Calculated properties

O vacancy near the monoclinic-ZrO2(001)/amorphous-SiO2 interface, z = 4.6 Å into a-SiO2 (z = 0 at interface 2), bonding neighbors: 2 Si | HISS (remark: one site in one model; a metastable level in HSE06; the same calculation in HSE06 missed its lab check) | thermodynamic transition level ε(+1/0) referenced to the valence band maximum of monoclinic ZrO2: 2.09 eV